MoPtSe2Te2 in Cm
functional: PET-OMat-S (machine-learned potential)
remark: doubtful: it includes the strain energy of another functional's geometry
formation energy: -0.26 eV per atom

InGaN2 in Pmc21
functional: DFT (LDA)
hole mass (harmonic mean over directions): 0.208 m_e

H6MgMn in No. 149
functional: DFT-PBEsol
remark: not the ground state
volume: 8.0 Å³ per atom

CoFe5Ni2Pd2 in No. 123, biaxial ε∥ = -1%, (001) plane
functional: DFT-PBEsol
volume: 11.7 Å³ per atom

O9Pb2SnTi3 in No. 65
functional: MACE-MPA-0 (machine-learned potential)
remark: without LO-TO splitting
highest zone-center phonon frequency: 719 cm⁻¹

Co7Cr in No. 123, biaxial ε∥ = -3%, (001) plane
functional: DFT-PBEsol
remark: doubtful
strain normal to the (001) plane: 3.308 %

As2In5N3 in No. 160
functional: DFT-PBEsol
volume: 19.9 Å³ per atom

K2Ru4As3P in Amm2
functional: DFT-r2SCAN
density: 5.766 g/cm³
mean distance to the nearest neighbour: 2.550 Å
lattice constant a: 5.770 Å
lattice constant b: 5.767 Å
lattice constant c: 12.78 Å
mean distance from the K site to its 20 nearest neighbours: 3.730 Å

Al3CuPtRh in No. 25
functional: PET-OMat-S (machine-learned potential)
volume: 16.8 Å³ per atom

Ca2Sb2Zn in No. 12, biaxial ε∥ = -1%, (010) plane
functional: MACE-MPA-0 (machine-learned potential)
energy relative to the unstrained cell: 1.275 meV/atom
mean in-plane stress, positive in tension: -0.750 GPa

Ag2Al3 in I4/mmm
functional: PET-OMat-S (machine-learned potential)
volume: 17.4 Å³ per atom

Ba3Ta2CrO9 in P-3m1
functional: DFT-PBEsol
elastic constant C13: 110.9 GPa
elastic constant C33: 310.0 GPa
elastic constant C44: 109.9 GPa
largest spin moment on one atom: 2.049 μB
Poisson's ratio (Hill average): 0.252
longitudinal speed of sound in a polycrystal: 6.192 km/s

ordered Si0.5Ge0.4Sn0.1 in No. 44
functional: WC
remark: doubtful: it includes the strain energy of another functional's geometry
formation energy: 0.05 eV per atom

Hf3TiFe8 in R3m, +1.5% biaxial strain in the (10-10) plane, other dimensions held
functional: DFT-PBEsol
remark: doubtful
net magnetic moment: 1.02 μB per atom

AgAl3P2Se2 in P-4m2, on the lattice of AgAl3As2Se2
functional: DFT-HSE06
mean electron effective mass: 0.42 electron masses

InPTeZn in No. 160
functional: DFT (LDA)
mean electron effective mass: 0.06 electron masses

ordered Ga0.5Al0.5Sb0.625As0.375 in No. 156
functional: PET-MAD-S 1.6+D3(BJ) (machine-learned potential)
volume: 26.3 Å³ per atom

Cu2PbTe3 in No. 44, P = 2 GPa
functional: DFT-PBEsol
calculated band gap: 0.00 eV

Al8Fe4La in No. 139, nonmagnetic calculation
functional: OFR2
remark: doubtful: it includes the strain energy of another functional's geometry
energy relative to the ferromagnetic start: 330.1 meV per Fe atom

P4Sn3 in No. 215, lattice parameters set to Ge3P4 values
functional: DFT-r2SCAN
bulk modulus: 91 GPa

ordered Al0.5In0.5Bi2Se4 in No. 10, uniaxial strain ε = +2% along [100]
functional: CHGNet 0.3.0 (machine-learned potential)
energy relative to the unstrained cell: 0.669 meV/atom
uniaxial stress, positive in tension: 0.391 GPa

ordered Mg0.5Cd0.5TlF3 in No. 123, P = 12 GPa
functional: GLLB-SC
calculated smallest direct gap: 6.281 eV

sulphur in No. 12
functional: GW (G0W0@HSE06)
calculated band gap: 2.01 eV
measured: S (native sulfur, Fddd): band gap 2.6 eV (approximate)

NbNi in No. 123, lattice parameters set to NbPd values
functional: DFT (LDA)
net magnetic moment: 0.00 μB per atom